Calculated properties

## InN (space group P6₃mc, hexagonal), Frank-Shockley partial with b = 1/6⟨20-23⟩, Burgers vector b = 1/6⟨2-203⟩, dislocation line ∥ ⟨11-20⟩, stacking fault plane (0001), most stable core found, periodic dipole array, core–core distance 15 Å
r2SCAN meta-GGA results
remark: not checked against measurements; the cell has little or no gap, so it may not be converged
core energy (core radius b, mean of the In and N cores): 0.866 eV/Å
line energy (core, elastic and stacking fault parts, mean of the In and N cores): 1.349 eV/Å

## InAs (space group F-43m, cubic), perfect dislocation of pure screw character, Burgers vector 1/2⟨110⟩, line along ⟨110⟩, core structure: glide set, reconstructed with a double period, dipole array with cores 21 Å apart
r2SCAN meta-GGA results
remark: not checked against measurements
core energy (core radius b): 0.329 eV/Å
line energy (core and elastic parts): 0.604 eV/Å
prelogarithmic elastic factor: 0.249 eV/Å
excess volume per unit length: 2.2 Å³/Å

## Mo (space group Im-3m, cubic), edge dislocation with b ∥ ⟨100⟩, b = ⟨100⟩, line direction ⟨011⟩, slip plane (011), periodic dislocation dipole, core separation 20 Å
DFT (PBEsol) results
remark: not checked against measurements
core energy (core radius b): 0.694 eV/Å
line energy (core and elastic parts): 2.540 eV/Å
prelogarithmic elastic factor: 0.898 eV/Å
excess volume per unit length: 4.0 Å³/Å

## CdTe (space group F-43m, cubic), perfect dislocation of pure screw character, Burgers vector 1/2⟨110⟩, line along ⟨110⟩, core structure: shuffle set, in the middle of a six-membered ring, dipole array with cores 23 Å apart
r2SCAN meta-GGA results
remark: not checked against measurements
core energy (core radius b): 0.193 eV/Å
line energy (core and elastic parts): 0.350 eV/Å
prelogarithmic elastic factor: 0.138 eV/Å
excess volume per unit length: -1.1 Å³/Å

## ZnTe (space group F-43m, cubic), perfect a/2⟨110⟩ edge dislocation with a ⟨110⟩ line on {001}, dislocation with b = 1/2⟨110⟩ lying along ⟨110⟩ in the (001) slip plane, lowest-lying core structure located, periodic dipole model, 21 Å between cores
r2SCAN meta-GGA results
remark: not checked against measurements; depends a little on where the elastic correction puts the line; the crystal between the cell's cores is strongly sheared
core energy (core radius b, mean of the Te and Zn cores): 0.338 eV/Å

## Nb (space group Im-3m, cubic), 71° mixed 1/2⟨111⟩ dislocation, b ∥ ⟨111⟩ with b = 1/2⟨111⟩, ξ ∥ ⟨111⟩, (110) glide plane, periodic array of dipoles with cores spaced 23 Å
DFT (PBEsol) results
remark: not checked against measurements
core energy (core radius b): 0.352 eV/Å
line energy (core and elastic parts): 0.620 eV/Å
prelogarithmic elastic factor: 0.165 eV/Å
excess volume per unit length: 1.4 Å³/Å

## W (space group Im-3m, cubic), edge dislocation with b ∥ ⟨100⟩, b = ⟨100⟩, line direction ⟨011⟩, slip plane (011), periodic dislocation dipole, core separation 20 Å
DFT (PBEsol) results
remark: not checked against measurements
core energy (core radius b): 0.968 eV/Å
line energy (core and elastic parts): 3.017 eV/Å
prelogarithmic elastic factor: 1.102 eV/Å
excess volume per unit length: 4.6 Å³/Å

## AlSb (space group F-43m, cubic), interstitial-type Frank partial dislocation, b = 1/3⟨111⟩, ξ = ⟨110⟩, SF plane (111), best core geometry from the search, dipole configuration under periodic boundary conditions, core spacing 23 Å
r2SCAN meta-GGA results
remark: not checked against measurements; a split core, whose energy depends on the cell
core energy (core radius b, mean of the Al and Sb cores): 0.632 eV/Å
line energy (core, elastic and stacking fault parts, mean of the Al and Sb cores): 0.825 eV/Å

## GaN (space group P63mc), perfect basal screw dislocation, Burgers vector 1/3⟨11-20⟩, line along ⟨11-20⟩, core structure: shuffle set, in the middle of a six-membered ring, dipole array with cores 16 Å apart
r2SCAN meta-GGA results
remark: not checked against measurements
core energy (core radius b): 0.797 eV/Å
line energy (core and elastic parts): 1.354 eV/Å
prelogarithmic elastic factor: 0.536 eV/Å
excess volume per unit length: 0.7 Å³/Å

## ZnS (space group F-43m), 90° Shockley partial, Burgers vector 1/6⟨112⟩, line along ⟨110⟩, glide plane (111), core structure: glide set, unreconstructed, dipole array with cores 18 Å apart
r2SCAN meta-GGA results
remark: not checked against measurements
core energy (core radius b, mean of the S and Zn cores): 0.335 eV/Å
line energy (core, elastic and stacking fault parts, mean of the S and Zn cores): 0.595 eV/Å
prelogarithmic elastic factor: 0.125 eV/Å
excess volume per unit length (mean of the S and Zn cores): 1.5 Å³/Å

## GaAs (space group F-43m, cubic), perfect a/2⟨110⟩ edge dislocation with a ⟨110⟩ line on {001}, Burgers vector 1/2⟨110⟩, line along ⟨110⟩, glide plane (001), core structure: 5/7 ring, dipole array with cores 20 Å apart
r2SCAN meta-GGA results
remark: not checked against measurements; the crystal between the cell's cores is strongly sheared
core energy (core radius b, mean of the As and Ga cores): 0.234 eV/Å
line energy (core and elastic parts, mean of the As and Ga cores): 1.047 eV/Å
prelogarithmic elastic factor: 0.529 eV/Å
excess volume per unit length (mean of the As and Ga cores): 3.5 Å³/Å

## AlAs (space group F-43m, cubic), 90° partial dislocation of Shockley type, Burgers vector 1/6⟨112⟩, line along ⟨110⟩, glide plane (111), core structure: glide set, with the single-period reconstruction, dipole array with cores 20 Å apart
r2SCAN meta-GGA results
remark: not checked against measurements; the cell has little or no gap, so it may not be converged
core energy (core radius b, mean of the Al and As cores): 0.314 eV/Å
line energy (core, elastic and stacking fault parts, mean of the Al and As cores): 0.659 eV/Å

## Ag (space group Fm-3m, cubic), 90° (edge) 1/2⟨110⟩ dislocation, b ∥ ⟨110⟩ with b = 1/2⟨110⟩, ξ ∥ ⟨112⟩, (111) glide plane, periodic array of dipoles with cores spaced 25 Å
DFT (PBEsol) results
remark: not checked against measurements; includes a splitting whose width the cell sets
core energy (core radius b): 0.046 eV/Å

## BAs (space group F-43m, cubic), 30° partial dislocation of Shockley type, Burgers vector 1/6⟨112⟩, line along ⟨110⟩, glide plane (111), core structure: glide set, with its core atoms paired along the line, dipole array with cores 16 Å apart
r2SCAN meta-GGA results
remark: not checked against measurements
core energy (core radius b, mean of the As and B cores): 0.200 eV/Å
line energy (core, elastic and stacking fault parts, mean of the As and B cores): 0.681 eV/Å
prelogarithmic elastic factor: 0.262 eV/Å
excess volume per unit length (mean of the As and B cores): 1.6 Å³/Å

## ZnSe (space group F-43m, cubic), perfect a/2⟨110⟩ edge dislocation with a ⟨110⟩ line on {001}, dislocation with b = 1/2⟨110⟩ lying along ⟨110⟩ in the (001) slip plane, lowest-lying core structure located, periodic dipole model, 19 Å between cores
r2SCAN meta-GGA results
remark: not checked against measurements; depends a little on where the elastic correction puts the line; the crystal between the cell's cores is strongly sheared
core energy (core radius b, mean of the Se and Zn cores): 0.442 eV/Å

## GaSb (space group F-43m), perfect screw dislocation, Burgers vector 1/2⟨110⟩, line along ⟨110⟩, core structure: shuffle set, in the middle of a six-membered ring, dipole array with cores 21 Å apart
r2SCAN meta-GGA results
remark: not checked against measurements
core energy (core radius b): 0.370 eV/Å
line energy (core and elastic parts): 0.701 eV/Å
prelogarithmic elastic factor: 0.307 eV/Å
excess volume per unit length: 1.7 Å³/Å

## GaP (space group F-43m, cubic), full 60° dislocation, Burgers vector 1/2⟨110⟩, line along ⟨110⟩, glide plane (111), core structure: glide set, with a 5/7 ring and a single period, dipole array with cores 19 Å apart
r2SCAN meta-GGA results
remark: not checked against measurements
core energy (core radius b, mean of the Ga and P cores): 0.360 eV/Å
line energy (core and elastic parts, mean of the Ga and P cores): 1.095 eV/Å
prelogarithmic elastic factor: 0.518 eV/Å
excess volume per unit length (mean of the Ga and P cores): 1.2 Å³/Å

## Si (space group Fd-3m, cubic), 90° partial dislocation of Shockley type, Burgers vector 1/6⟨112⟩, line along ⟨110⟩, glide plane (111), core structure: glide set, with the single-period reconstruction, dipole array with cores 19 Å apart
r2SCAN meta-GGA results
remark: not checked against measurements
core energy (core radius b): 0.125 eV/Å
line energy (core, elastic and stacking fault parts): 0.598 eV/Å
prelogarithmic elastic factor: 0.214 eV/Å
excess volume per unit length: -0.4 Å³/Å

## AlN (space group P6₃mc, hexagonal), pure edge threading dislocation with b = 1/3⟨11-20⟩, Burgers vector 1/3⟨11-20⟩, line along [0001], glide plane (1-100), core structure: 5/7 ring, dipole array with cores 18 Å apart
r2SCAN meta-GGA results
remark: not checked against measurements; depends a little on where the elastic correction puts the line
core energy (core radius b): 1.497 eV/Å

## V (space group Im-3m, cubic), 90° (edge) 1/2⟨111⟩ dislocation, b ∥ ⟨111⟩ with b = 1/2⟨111⟩, ξ ∥ ⟨112⟩, (110) glide plane, periodic array of dipoles with cores spaced 22 Å
DFT (PBEsol) results
remark: not checked against measurements
core energy (core radius b): 0.287 eV/Å
line energy (core and elastic parts): 0.546 eV/Å
prelogarithmic elastic factor: 0.181 eV/Å
excess volume per unit length: -0.5 Å³/Å

## AlP (space group F-43m, cubic), perfect dislocation of pure screw character, Burgers vector 1/2⟨110⟩, line along ⟨110⟩, core structure: shuffle set, in the middle of a six-membered ring, dipole array with cores 19 Å apart
r2SCAN meta-GGA results
remark: not checked against measurements
core energy (core radius b): 0.486 eV/Å
line energy (core and elastic parts): 0.878 eV/Å
prelogarithmic elastic factor: 0.360 eV/Å
excess volume per unit length: 0.2 Å³/Å

## BP (space group F-43m, cubic), perfect dislocation of pure screw character, Burgers vector 1/2⟨110⟩, line along ⟨110⟩, core structure: shuffle set, in the middle of a six-membered ring, dipole array with cores 16 Å apart
r2SCAN meta-GGA results
remark: not checked against measurements
core energy (core radius b): 1.105 eV/Å
line energy (core and elastic parts): 2.000 eV/Å
prelogarithmic elastic factor: 0.862 eV/Å
excess volume per unit length: 1.4 Å³/Å